First-principles data

Formula; Space group; Case; Method; Remark; WF [eV]
MgAg₃ZnGa; P2₁/m; (100)-oriented surface, film thickness 22.2 Å; r²SCAN+SOC; -; 4.14
MnFe₄Ni₅; P4/m; (110)-oriented surface, film thickness 3.9 Å; PBEsol+SOC; -; 4.32
Hf₂Ru; P4/mmm; (110)-oriented surface, film thickness 6.8 Å; vdW-DF3-opt1; -; 4.35
Ti₅Sb₃; I4/mcm; (101)-oriented surface, film thickness 9.6 Å; PBEsol; -; 4.10
Ta₂NbGe₂; P4/mbm; (100)-oriented surface, film thickness 6.8 Å; WC; -; 4.58
SrBiSe₂F; -; titanium-on-bismuth substitution (Ti(Bi)) in a sheet, 1-in-4 replacement; r2SCAN; doubtful; 4.46
CaAuAl; P-62m; (10-10) surface, 12.3 Å film; PBEsol; -; 2.88
B2 ScAu; -; (110)-oriented surface, film thickness 19.0 Å; HSEsol; -; 3.77